Computed values

Within DFT-PBEsol, the band of the scissor of NH2 bonded to Mo (one mode per cell) at the reacting site after the step O-MoOCl3* + NH3 → O-MoOCl2(NH2)* + HCl (earlier: MoOCl4 binds at O-H and loses Cl as HCl) on α-cristobalite SiO2(101) surface with 4.9 single silanol groups per nm² (computational cell 1.6 nm² in area) (remark: not checked against measurements; the product may have lower forms; rough, from few k-points) is found to have an IR intensity per cell summed over both in-plane directions of 100 km/mol.
Within rev-vdW-DF2, the band of the antisymmetric deformation of CH3 bonded to Si (mixed with the umbrella of CH3 bonded to N; antisymmetric deformation of CH3 bonded to N; 5 modes per cell) at the reacting site after the step SiMe2(NMe2)2 → SiMe2(NMe2)* + NMe2* on clean α-Al2O3(0001) surface (computational cell 1.4 nm² in area) (remark: not checked against measurements; other bonds also changed, which the equation doesn't show; the product may have lower forms) is found to have an integrated IR absorption intensity per cell, polarised along the surface normal of 2.5 km/mol.
The band of the scissor of NH2 bonded to Si (4 modes per cell) at the reacting site after the step Ru(dmbd)(CO)3 → Ru(dmbd)(CO)2* + CO (dmbd = 2,3-dimethylbutadiene) on β-Si3N4(0001) surface terminated with 6.0 NH2 and 6.0 NH per nm² (computational cell 1.5 nm² in area) was studied in r²SCAN+rVV10 (remark: not checked against measurements; the product may have lower forms), where its integrated IR absorption intensity per cell, polarised along the surface normal equals 89 km/mol.
Within DFT-PBEsol, the band of the C-C stretch of CH2 bonded to C and Si (mixed with the rock of CH3 bonded to C; C-C stretch of CH3 bonded to C; one mode per cell) at the reacting site after the step Si-H* + Si(nPr)(OMe)3 → Si-Si(nPr)(OMe)2* + MeOH on (2×1)-reconstructed Si(100) surface with each dimer atom capped by a single H (computational cell 1.2 nm² in area) (remark: not checked against measurements; the product may have lower forms) is found to have an integrated IR absorption intensity per cell, polarised along the surface normal of 1.5 km/mol.
The band of the bend of OH bonded to two Hf (mixed with the bend of OH bonded to Hf and Mo; the 3rd highest in wavenumber of 4 such; one mode per cell) at the reacting site after the step O-H* + MoO2Cl2 → O-MoO2Cl* + HCl on amorphous HfO2 with 6.7 OH/nm² (computational cell 1.2 nm² in area) was studied in DFT-PBEsol (remark: not checked against measurements; one small patch, and a learned potential made the glass; the product may have lower forms; rough, from few k-points), where its IR intensity per cell summed over both in-plane directions equals 40 km/mol.